Simulation summary

* wurtzite AlN (P63mc), Ni on Al's site, charge 0, spin 3/2, about C3v symmetry, nucleus: Ni with 4 N at 1.93 to 1.95 Å, part of the defect and with the most spin: PBEsol on HSE06 geometries (remark: not checked against measurements) nuclear quadrupole coupling constant e²qQ/h of ⁶¹Ni -4.63 MHz